Computed values

NiCu<sub>7</sub> (Fm-3m) / DFT-r2SCAN / NN Cu–Cu separation: 2.52 Å / Ni–Cu nearest-neighbor distance: 2.52 Å
Tl<sub>4</sub>ThSe<sub>4</sub> (C2/m) / r2SCAN+rVV10 / Th–Se nearest-neighbor distance: 2.89 Å / Tl–Se nearest-neighbor distance: 3.01 Å
ZnCr<sub>3</sub>(SO<sub>4</sub>)<sub>6</sub> (R3) / DFT-r2SCAN / S–O nearest-neighbor distance: 1.45 Å / Cr–O nearest-neighbor distance: 1.92 Å / Zn–O nearest-neighbor distance: 2.06 Å
NaH<sub>2</sub>Cl (Cmcm) / r2SCAN+rVV10 / NN H–H separation: 0.75 Å / Na–H nearest-neighbor distance: 2.58 Å / Na–Cl nearest-neighbor distance: 2.68 Å
Mg4NiO5 (C2/m) / r2SCAN+U / Mg–O nearest-neighbor distance: 2.08 Å / Ni–O nearest-neighbor distance: 2.11 Å
Ta2PdSe5 (Cmcm) / r2SCAN+rVV10 / Pd–Se nearest-neighbor distance: 2.49 Å / Ta–Se nearest-neighbor distance: 2.57 Å
Cs<sub>2</sub>Zr(BO<sub>3</sub>)<sub>2</sub> (R-3m) / r2SCAN+rVV10 / B–O nearest-neighbor distance: 1.38 Å / Zr–O nearest-neighbor distance: 2.10 Å / Cs–O nearest-neighbor distance: 2.97 Å
MgNi<sub>2</sub>Bi<sub>4</sub> (Cmcm) / r2SCAN+rVV10 / NN Ni–Ni separation: 2.51 Å / Mg–Ni nearest-neighbor distance: 2.55 Å / Ni–Bi nearest-neighbor distance: 2.69 Å
Zr<sub>3</sub>NbS<sub>8</sub> (R-3m) / r2SCAN+rVV10 / Nb–S nearest-neighbor distance: 2.50 Å / Zr–S nearest-neighbor distance: 2.55 Å
ThOBr (R-3m) / r2SCAN+rVV10 / Th–O nearest-neighbor distance: 2.35 Å / Th–Br nearest-neighbor distance: 3.11 Å
trilithium tantalate (P2/c) / DFT-r2SCAN / Ta–O nearest-neighbor distance: 1.88 Å / Li–O nearest-neighbor distance: 2.04 Å
columbite-type magnesium metavanadate / DFT-r2SCAN / V–O nearest-neighbor distance: 1.66 Å / Mg–O nearest-neighbor distance: 2.05 Å
chromium tetraphosphide (C2/c) / DFT-r2SCAN / NN P–P separation: 2.20 Å / Cr–P nearest-neighbor distance: 2.32 Å
AgHgSBr (Pmma) / r2SCAN+rVV10 / Hg–S nearest-neighbor distance: 2.38 Å / Ag–S nearest-neighbor distance: 2.50 Å / Ag–Br nearest-neighbor distance: 2.72 Å
lutetium(III) bromide (R-3) / r2SCAN+rVV10 / Lu–Br nearest-neighbor distance: 2.74 Å
Hf<sub>2</sub>Zr<sub>2</sub>C<sub>3</sub> (C2/m) / DFT-r2SCAN / Zr–C nearest-neighbor distance: 2.26 Å / Hf–C nearest-neighbor distance: 2.27 Å
Ba<sub>2</sub>MnTe<sub>3</sub> (Pnma) / r2SCAN+rVV10 / Mn–Te nearest-neighbor distance: 2.71 Å / Ba–Te nearest-neighbor distance: 3.43 Å
ScTeSe (Cmcm) / r2SCAN+rVV10 / Sc–Se nearest-neighbor distance: 2.71 Å / NN Te–Te separation: 2.90 Å
ZnAlAsSe (R3m) / DFT-r2SCAN / Zn–As nearest-neighbor distance: 2.42 Å / Al–As nearest-neighbor distance: 2.44 Å / Al–Se nearest-neighbor distance: 2.44 Å
stannite-type copper manganese tin selenide / DFT-r2SCAN / Cu–Se nearest-neighbor distance: 2.42 Å / Mn–Se nearest-neighbor distance: 2.54 Å / Sn–Se nearest-neighbor distance: 2.58 Å
MgGa<sub>2</sub>V<sub>3</sub>O<sub>8</sub> (C2/m) / r2SCAN+U / Ga–O nearest-neighbor distance: 1.86 Å / V–O nearest-neighbor distance: 2.00 Å / Mg–O nearest-neighbor distance: 2.05 Å
CaAgP (P-62m) / DFT-r2SCAN / Ag–P nearest-neighbor distance: 2.68 Å / Ca–P nearest-neighbor distance: 2.90 Å
WO(SO<sub>4</sub>)<sub>2</sub> (P2<sub>1</sub>/c) / r2SCAN+rVV10 / S–O nearest-neighbor distance: 1.41 Å / W–O nearest-neighbor distance: 1.67 Å
Sc<sub>4</sub>As<sub>3</sub>Se (Cmmm) / DFT-r2SCAN / Sc–As nearest-neighbor distance: 2.69 Å / Sc–Se nearest-neighbor distance: 2.77 Å
niobium oxide trifluoride (Aem2) / r2SCAN+rVV10 / Nb–O nearest-neighbor distance: 1.82 Å / Nb–F nearest-neighbor distance: 1.87 Å
CoSi<sub>3</sub>P<sub>3</sub> (P2<sub>1</sub>) / DFT-r2SCAN / Co–Si nearest-neighbor distance: 2.19 Å / Co–P nearest-neighbor distance: 2.21 Å / Si–P nearest-neighbor distance: 2.24 Å
alpha-copper indium selenide / DFT-r2SCAN / Cu–Se nearest-neighbor distance: 2.42 Å / In–Se nearest-neighbor distance: 2.62 Å
TlCu<sub>2</sub>TeCl<sub>8</sub> (P-1) / r2SCAN+rVV10 / Cu–Cl nearest-neighbor distance: 2.21 Å / Te–Cl nearest-neighbor distance: 2.52 Å / Tl–Cu nearest-neighbor distance: 3.20 Å
Sc5Mg4Pd2 (Pbam) / DFT-r2SCAN / Sc–Pd nearest-neighbor distance: 2.68 Å / Mg–Pd nearest-neighbor distance: 2.90 Å / Sc–Mg nearest-neighbor distance: 3.10 Å
RbNbOBr2Cl2 (C2) / r2SCAN+rVV10 / Nb–O nearest-neighbor distance: 1.76 Å / Nb–Cl nearest-neighbor distance: 2.41 Å / Nb–Br nearest-neighbor distance: 2.54 Å / Rb–Cl nearest-neighbor distance: 3.32 Å
CuSb<sub>6</sub>O<sub>8</sub>(SO<sub>4</sub>)<sub>2</sub> (P-1) / r2SCAN+rVV10 / O–S nearest-neighbor distance: 1.46 Å / Cu–O nearest-neighbor distance: 1.94 Å / Sb–O nearest-neighbor distance: 2.00 Å
lead tetroxide (P4<sub>2</sub>/mbc) / DFT-r2SCAN / Pb–O nearest-neighbor distance: 2.15 Å